DFT results

According to DFT-r2SCAN, a Va(Ga)-P(N) pair in wurtzite GaN (total magnetic moment 0 μB for q = -1 and 1 μB for q = -2) (remark: the same atoms are lower as another defect) has a mass-weighted displacement ΔQ between the charge states (-1/-2) of 3.60 amu^½ Å and a largest displacement of an atom between the charge states (-1/-2) of 0.45 Å.
At the r2SCAN ΔSCF on r2SCAN+rVV10 geometries level, a C atom (bonded to 3 H and N; C-N 1.43 Å) of intact adsorbed Ta(NMe2)5 on HfO2(-111) (monoclinic, clean surface) (surface coverage 0.76 nm⁻²) (remark: not checked against measurements; partly dissociated, with a bond stretched by over 18%) shows a core-level C 1s binding-energy shift (relative to C bonded to 3 H and N in gaseous Ta(NMe2)5) of 0.22 eV, an initial-state part of the C 1s shift (relative to C bonded to 3 H and N in gaseous Ta(NMe2)5) of 1.54 eV and a final-state (screening) part of the C 1s shift (relative to C bonded to 3 H and N in gaseous Ta(NMe2)5) of -1.32 eV.
At the RPBE//rev-vdW-DF2 level, a SiHCl3 adsorbate on Si-terminated Mo3Si(110) bearing 16.3 O atoms nm⁻² (slab cell with a surface area of 1.35 nm²) (remark: the same calculation in rev-vdW-DF2 missed its lab check on clean surfaces; the surface itself rearranges; the layer rearranges into a lower form than its reference; the search may have missed a lower arrangement of the layer; may include a further rebuilding of the surface) shows an adsorption energy (negative if bound) of 0.21 eV.
According to DFT-r2SCAN, an O atom (bonded to 4 Zn; 3.06 Å from the defect) at an O vacancy (charge +2; the missing O was bonded to 4 Zn; nearest metals Zn at 2.0 Å, Zn at 2.1 Å, Zn at 2.3 Å, Zn at 2.5 Å and Zn at 3.3 Å) in a-InZnO (In:Zn = 1:5) (remark: such values missed their lab check; a learned potential made the glass; includes a lasting rearrangement of the glass) has a quadrupole coupling C_Q of ¹⁷O of 1.71 MHz and a field-gradient asymmetry η of 0.72.
At the DFT-r2SCAN level, vacancy-assisted Bi migration in RuAl (space group Pm-3m, #221) (substitutional on the Ru site, paired with V_Ru) shows a Bader charge of Bi (in the lowest state) of -0.63 e, a magnetic moment of Bi (in the lowest state) of 0 μB, a relaxation volume (in the lowest state) of 11.9 Å³, a shortest Bi-Al distance (in the lowest state) of 2.80 Å and a shortest Bi-Ru distance (in the lowest state) of 2.84 Å.
According to DFT-r2SCAN, a N(O)-Ca(La) pair in rhombohedral LaAlO3 (minimum-energy configuration at every charge state) (remark: rough, as the host's stress is far from linear; not checked against measurements) has a lowest principal value of the elastic dipole (positive if it expands the crystal) (charge +2, Fermi level at the valence band top) of -0.8 eV, a middle principal value of the elastic dipole (positive if it expands the crystal) (charge +2, Fermi level at the valence band top) of 4.5 eV and a highest principal value of the elastic dipole (positive if it expands the crystal) (charge +2, Fermi level at the valence band top) of 20.3 eV.
At the harmonic transition-state theory on optB88-vdW//rev-vdW-DF2 level, the reaction Co(tmeda)Cl2* → Co(tmeda)Cl* + Cl* on Co/Si-terminated CoSi(100) precovered with 3.8 I per nm² (1.56 nm² cell, tmeda: tetramethylethylenediamine) (remark: the same calculation in rev-vdW-DF2 missed its lab check on clean surfaces' barriers; the search may have missed a lower arrangement of the layer; may be too fast, as any rise to the separated fragments isn't counted) shows a log10 of the forward rate constant in s⁻¹ (200 °C) of 7.8, a log10 of the forward rate constant in s⁻¹ (300 °C) of 8.6 and a log10 of the forward rate constant in s⁻¹ (400 °C) of 9.1.
At the DD-PBE0 on r2SCAN+rVV10 geometries level, perovskite SrHfO3 with 2 Sn for Hf in 8 formula units (one quasi-random cell, stress-free, space group P21/m) (remark: not checked against measurements) shows a calculated band gap of 6.00 eV.